B17H17S2 [P-1, triclinic] by HSE06 → computed E_g (direct) 3.90 eV, computed fundamental gap including spin–orbit effects 3.90 eV